Computed values

## amorphous InGaZnO$_4$, O atom (neighbours Ga at 1.88 Å (which has 5 O), Zn at 2.00 Å (5 O), In at 2.10 Å (5 O), In at 2.17 Å (5 O)), pristine, quenched model 1
r2SCAN results
remark: not checked against measurements; a learned potential made the glass
initial-state chemical shift of the O 1s binding energy from its mean in the defect-free film: -0.32 eV

## aqueous cleavage of the Si-Si bond of SiH-Si across the dimer of a nine-atom cage cut from Si(100) and capped with H (a cluster model of silicon) by F⁻, 1 M etchant, 3 more waters treated explicitly, associative channel
ωB97M-V/SMD//B3LYP-D4 results
remark: this method missed its lab check
ΔE$_{elec}$ of the reactant complex vs. separated reactants: -26.0 kJ mol⁻¹
electronic energy of TS1 (Si–F bond formation) relative to the isolated reactants: 12.1 kJ mol⁻¹
first-intermediate (adduct) electronic energy relative to the free reactants: -9.4 kJ mol⁻¹
electronic energy of IM2 (bond cleaved, new group attached to the centre) with respect to the isolated reactants: -1.9 kJ mol⁻¹
electronic energy of the third intermediate relative to the separated reactants (with the bond broken and a new group on the center): -1.0 kJ/mol
TS4 electronic energy for the H-transfer step referenced to the reactants at infinite separation: 26.3 kJ mol⁻¹

## BaPdSi3 (space group I4mm), r2SCAN structure
r2SCAN results
resistivity–mean free path product for transport along a, constant-λ approximation: 13.0 ×10⁻¹⁶ Ω m²
ρλ along the c axis at constant λ: 24.5 ×10⁻¹⁶ Ω m²
resistivity-mean free path product ρλ in the constant-λ approximation (from the orientationally averaged conductivity): 15.4 ×10⁻¹⁶ Ω m²

## baddeleyite-type HfO$_2$, interstitial Ni, charge -1, spin 1/2, about C1 symmetry, nucleus: Hf with 7 O at 2.06 to 2.32 Å and 1 Ni at 2.56 Å, 2.56 Å from the atom with the most spin
r2SCAN on HSE06 geometries results
remark: this charge is never the stable one
atomic spin population (Voronoi partitioning): 0.108 electrons

## S substituting for Al at the Σ5 (210)[001] symmetric tilt grain boundary in CsCl-type RuAl, most stable site, one solute atom per 1.19 nm²
r2SCAN results
nearest Ru neighbour distance from the S solute: 2.29 Å
nearest Al neighbour distance from the S solute: 2.70 Å
Voronoi volume of the S solute: 11.4 Å³

## quartz (SiO$_2$) (space group P3$_2$21), F–H complex ($\mathrm{F_{i}}$–$\mathrm{H_{i}}$), minimum-energy configuration at every charge state
r2SCAN results
remark: not checked against measurements
relaxation volume for q = +1, E$_F$ at the VBM: 8.7 Å³
relaxation volume of the defect with charge +1, electron chemical potential at the CBM: 23.6 Å³

## the gas-phase dissociation Mg(SMe)2 → Mg(SMe) + SMe
ωB97M-V//ωB97X-D3(BJ) results
remark: not checked against measurements
bond dissociation energy at 0 K: 3.24 eV

## a free-standing (01-12) film of 8 cation layers cut from α (corundum, R-3c) Al2O3, indexed on a 4.8 × 4.8 × 13.0 Å cell, at -2% biaxial strain, bare
one-shot HSE06 on r2SCAN+rVV10 orbitals and geometries results
remark: not checked against measurements; the k-mesh can miss a band edge
E$_{vac}$ − E$_{VBM}$ averaged over both surfaces: 7.44 eV
E$_{ea}$ averaged over the two sides: 1.54 eV
computed band gap (counting any surface states): 5.90 eV

## layered hexagonal phase of AlN containing calcium at 16.7% and titanium at 16.7% of the cation sites, constrained to stay flat, stress-free, Al$_{32}$Ca$_8$Ti$_8$N$_{48}$ SQS supercell, one configuration
PBEsol results
remark: not checked against measurements
a-axis lattice constant: 3.437 Å
unit-cell dimension along the c axis: 4.299 Å

## gaseous Sb(NMe2), name: (dimethylamido)antimony
CCSD(T)//ωB97X-D3(BJ) results
remark: not checked against measurements; a ground state's spin is unsure
adiabatic ionization energy: 6.78 eV
electron affinity (vertical): 0.94 eV
AEA: 1.06 eV

## gaseous SeMeCl⁺, doublet, cation of: chloro(methyl)selenium
ωB97X-D3(BJ) results
Hirshfeld charge on Se: 0.59 e
methyl ligand charge (Hirshfeld): 0.23 e
Hirshfeld charge on Cl: 0.17 e
Hirshfeld atomic spin population of selenium: 0.74
Hirshfeld spin population on the methyl ligand: 0.07
Hirshfeld atomic spin population of chlorine: 0.19

## free pair of neutral helium and selenium atoms, state: lowest found, energy reference: free atoms
scalar-relativistic LDA results
remark: not checked against measurements
interaction energy at a separation of 1.3 Å: 2.471 eV
interaction energy at a separation of 1.4 Å: 1.674 eV
interaction energy at a separation of 1.5 Å: 1.249 eV
interaction energy at a separation of 1.6 Å: 1.040 eV
interaction energy at a separation of 1.8 Å: 0.949 eV
interaction energy at a separation of 2 Å: 0.470 eV

## transition state 2 of the In(OH)F(H$_2$O)-NHIn(OH)$_2$(H$_2$O) + HF$_2$⁻ reaction in aqueous solution (In–N scission, cluster model of InN), 3 further explicit waters, etchant at 1 mol/L, a path on which the metal first binds the new group; at this point: In-F forms
ωB97M-V/SMD//B3LYP-D4 results
In–N(leaving group) Wiberg bond index: 0.44
IAO-derived charge of the indium center: 1.60 e
leaving N atom charge (IAO): -1.00 e
Wiberg bond index of the forming In–F bond: 0.08

## W at the Σ3 (112) coherent twin (symmetric tilt about [1$\bar{1}$0]) in bcc Mo, 1.37 solute atoms/nm²
PBEsol results
remark: the same calculation in r2SCAN missed its lab check; the solute's site lies off the boundary plane
E$_{seg}$ at the most stable site (reference: most stable site in bulk Mo, negative = bound): 0.01 eV

## reaction Ru(chd)* + O* → Ru(cyclo[CH2CHCHCHCHCH])* + OH* on Ru(0001), chd: 1,3-cyclohexadiene
rev-vdW-DF2 results
remark: this method missed its lab check
activation barrier with respect to the separately adsorbed reactants: 1.32 eV

## Ni at the Σ5 (210)[001] symmetric tilt grain boundary in fcc Cu, substituting for Cu, 1.17 solute atoms per nm²
r2SCAN + Landauer transport results
remark: this method missed its lab check on pure metals' clean boundaries; the solute hardly binds there; the solute's site lies off the boundary plane
RA_doped − RA_clean: 0.016 fΩ m²
specific resistance (resistance × area): 0.158 fΩ m²
mean electron reflectivity: 15.5 %
areal Landauer conductance: 0.9781 ×10¹⁵ S/m²

## NH$_2$/NH$_3$-terminated AlN(0001), with NH$_2$ on 3/4 and NH$_3$ on 1/4 of the topmost Al atoms, reaction N-H* + butanal → N-(butanal·H)*, surface cell area 1.00 nm², p = 10 Pa
transition-state theory on optB88-vdW//r2SCAN+rVV10 results
remark: r2SCAN+rVV10 missed its lab check on sticking probabilities; a lower, reacted state exists; the polar slab has an unscreened field
Arrhenius activation energy of the surface reaction starting from the adsorbed state at 250 °C: 0.73 eV
log10 of the forward rate constant from the adsorbed state (s⁻¹) at 250 °C: 3.6
log10 of the back-reaction rate constant in s⁻¹ at 250 °C: 12.7
log10 of the forward rate per site in s⁻¹ at 250 °C, ignoring the reverse reaction: -3.9

## gas-phase dissociative electron attachment e⁻ + tBuBr → CH3CBr(CH2)CH3⁻ (as loosely held pieces) + H, parent molecule: tert-butyl bromide
B2GP-PLYP-D3(BJ)//ωB97X-D3(BJ) results
remark: not checked against measurements
thermochemical threshold E$_{th}$(0 K): 0.87 eV

## alpha-Ge, Co on a lattice site, minimum-energy configuration at every charge state
HSE06 results
defect level E(0/-1) − E$_v$, hydrostatic strain with ΔV/V₀ = -1.5%: 0.109 eV
defect level E(0/-1) − E$_v$, hydrostatic strain with ΔV/V₀ = +1.5%: 0.095 eV
(0/-1) transition level above the valence band maximum under -2% biaxial (001) in-plane strain, for the lowest-energy orientation: 0.111 eV
ε(0/-1) − E$_{VBM}$ for the lowest-energy orientation under [110] uniaxial stress at +1% strain: 0.080 eV

## 3C-SiC (space group F-43m), O on C's site next to a vacancy of Si, 3C polytype, charge 0, spin 1, about C3v symmetry, nucleus: C with 3 Si at 1.83 Å, with the most spin, mean of 3 alike
HSE06 results
smallest-magnitude principal value of the ¹³C hyperfine tensor: 45.4 MHz
¹³C hyperfine tensor eigenvalue with the second-largest absolute value: 46.1 MHz
¹³C hyperfine tensor eigenvalue with the largest absolute value: 115 MHz
core spin-polarisation contribution to the ¹³C Fermi contact term: -26.4 MHz

## amorphous Ga2O3, Ga atom (bonded to 4 O and 1 H; to 5 O without the defect; 1.86 Å from the defect) at an O vacancy holding one H (charge -1; as H on metal; the missing O was bonded to 4 Ga; nearest metals Ga at 1.9 Å, Ga at 2.1 Å, Ga at 2.2 Å, Ga at 2.3 Å and Ga at 3.2 Å)
HSE06 on r2SCAN geometries results
remark: such values missed their lab check; a learned potential made the glass; metals trap two of the electrons, and in HSE06 such forms are almost never as stable as charge +1; the sign means little, as η is near 1
⁷¹Ga quadrupole coupling constant (C_Q): 8.4 MHz

## Ga-doped 4H-SiC (P6₃mc, 1.0×10²¹ cm⁻³, 2.08% of Si sites substituted), dopants: neutral and periodic, site: hexagonal, neighbors: 4 C, lattice: undoped r2SCAN, site symmetry: 3m, SOC: off
HSE06 on r2SCAN geometries results
remark: not checked against measurements; another form is close in energy, and other methods may prefer it
depth of the Fermi level below the VBM (pristine host, same hole density, compensating jellium): 0.183 eV

## grain-boundary B in fcc Ir, S11 (113)[1$\bar{1}$0] symmetric tilt boundary, energetically preferred site, 0.86 nm² of boundary area per solute atom
r2SCAN results
nearest Ir neighbour distance from the B solute: 2.12 Å
Bader partial charge of the B impurity atom: 0.33 e
Voronoi volume of the B solute: 9.3 Å³

## wurtzite ZnO with Cd on 8.33% of the cation sites, stress-free, one quasi-random Zn44Cd4O48 cell, single domain
r2SCAN+rVV10 results
remark: not checked against measurements
piezoelectric stress constant e33: 1.37 C m⁻²
piezoelectric stress constant e31: -0.68 C m⁻²
piezoelectric stress constant e15: -0.54 C m⁻²
effective piezoelectric stress coefficient e$_{31}$,f of a clamped film: -1.44 C m⁻²

## Si (space group Fd$\bar{3}$m), recoiling Si atom, single 13.1 eV recoil event, 4 Si nearest neighbours, 144-atom supercell at 0 K, initial velocity ~3° from [111] and 3° from the vector to one of those neighbours, aimed to miss the Si atom 2.4 Å ahead by 0.1 Å
r2SCAN molecular dynamics results
recoil atom displacement after 3.58 fs: 0.34 Å
recoil atom displacement after 4.82 fs: 0.45 Å
recoil atom displacement after 7.51 fs: 0.66 Å
recoil atom displacement after 11.07 fs: 0.86 Å
recoil atom displacement after 16.54 fs: 0.93 Å
recoil atom displacement after 25.19 fs: 0.81 Å

## monoclinic HfO$_2$, space group P21/c, doped with aluminum (12.5% of cation sites) and containing 3.12% compensating oxygen vacancies, in-plane cell vectors of the polar phase's (001) plane scaled by 0% biaxial strain, own orientation of lowest energy, one special quasi-random Hf$_{28}$Al$_4$O$_{62}$ cell
r2SCAN+rVV10 results
remark: not checked against measurements
pseudocubic short-axis length: 4.973 Å
pseudocubic lattice parameter b$_{pc}$, with a$_{pc}$ ≤ b$_{pc}$ ≤ c$_{pc}$: 5.169 Å
longest pseudocubic lattice parameter: 5.248 Å

## dissociation of SiH$_2$OC(CH$_3$)(CHC(CH$_3$)(O))* into SiHOC(CH$_3$)(CHC(CH$_3$)(O))* and H* on Si-terminated RhSi(011) (MnP structure, b < a < c setting)
rev-vdW-DF2 results
length of the breaking Si-H bond in the transition state: 2.03 Å
ν‡ (magnitude of the imaginary frequency, fixed slab): 323 cm^-1
total net Bader charge of the adsorbed species in the TS geometry: -0.98 e
ZPVE correction to the forward barrier height: -0.06 eV

## LuPdGa2 (space group Cmcm), r2SCAN structure, axes a < c < b
r2SCAN with spin–orbit coupling + Boltzmann transport with a constant mean free path results
remark: the same calculation in r2SCAN missed its lab check
apparent carrier concentration from the magnitude of the mean Hall coefficient at 295 K: 1.53 ×10²² cm⁻³
Hall-effect mobility at 295 K per nm of carrier mean free path: 2.65 cm² V⁻¹ s⁻¹

## β-Si3N4(0001) with 6.0 OH and 6.0 NH per nm², carrying the product of O-H* + MoOF4 → O-MoOF3* + HF, reaction MoOF3* + H2 → MoHOF2* + HF, 1.50 nm² cell, gas at 10 Pa
transition-state theory on r2SCAN+rVV10 results
remark: not checked against measurements; the precursor's own reaction is doubtful; the slab has a lower form
log10 of the site-normalized net reaction rate in s⁻¹ at 150 °C, with competing channels neglected: -16.5
log10 of the site-normalized net reaction rate in s⁻¹ at 250 °C, with competing channels neglected: -12.8
log10 of the site-normalized net reaction rate in s⁻¹ at 350 °C, with competing channels neglected: -10.4
log10 of the site-normalized net reaction rate in s⁻¹ at 450 °C, with competing channels neglected: -8.6

## free pair of neutral lithium and neon atoms, putative electronic ground state
scalar-relativistic r2SCAN results
HOMO energy at 1.2 Å: -2.90 eV
HOMO energy at 1.3 Å: -2.89 eV
HOMO energy at 1.4 Å: -2.88 eV
HOMO energy at 1.5 Å: -2.88 eV
HOMO energy at 1.6 Å: -2.89 eV
HOMO energy at 1.8 Å: -2.92 eV

## gaseous MoCl5, 10 Pa mixed with 100 Pa of N$_2$
unimolecular rate theory on r2SCAN-D4//PBE0-D3(BJ) results
remark: the same calculation in ωB97M-V missed its lab check on main-group rates
upper bound on the total one-step unimolecular decomposition rate constant, as log10(k/s⁻¹), at 100 °C: -11.7
upper bound on the total one-step unimolecular decomposition rate constant, as log10(k/s⁻¹), at 200 °C: -5.9
upper bound on the total one-step unimolecular decomposition rate constant, as log10(k/s⁻¹), at 300 °C: -2.4
upper bound on the total one-step unimolecular decomposition rate constant, as log10(k/s⁻¹), at 400 °C: -0.1
minimum possible temperature for the overall single-step unimolecular decomposition rate to reach 0.01 s⁻¹: 315 °C

## bare (100)-oriented TiN relative to amorphous Si$_3$N$_4$ with surface group densities of 4.3 nm⁻² for NH$_2$ and 4.3 nm⁻² for NH, initial uptake of tricarbonyl(1,3-cyclohexadiene)ruthenium after the inhibitor butanal (100 Pa; a full layer wherever it stays), gas-phase precursor at a pressure of 10 Pa
transition-state theory on r2SCAN+rVV10 (no better than guessing on published processes) results
remark: this method missed its lab check on sticking probabilities; first steps on ideal surfaces, not a film's selectivity; one patch of a glass that a learned potential made; the slab has a lower form; this approach missed its lab check on selectivity; uptake on TiN(100) may be too low
log₁₀ of the uptake-rate ratio of TiN(100) to Si$_3$N$_4$ at 150 °C: -42.2
log₁₀ of the uptake-rate ratio of TiN(100) to Si$_3$N$_4$ at 250 °C: -34.5
log₁₀ of the uptake-rate ratio of TiN(100) to Si$_3$N$_4$ at 350 °C: -29.3